a-InGaZnO$_{4}$ model prepared by cooling at 270 K/ps, O atom (bonded to 1 In and 2 Ga; 2.87 Å from the defect) at interstitial H (charge -1; as H on metal; nearest metals Ga at 1.6 Å, Ga at 2.3 Å, In at 2.5 Å, Ga at 3.0 Å and Ga at 3.2 Å) / HSE06 on r2SCAN geometries (remark: such values missed their lab check; a learned potential made the glass; usually not the lowest form at this charge) / oxygen-17 quadrupolar coupling C_Q 6.05 MHz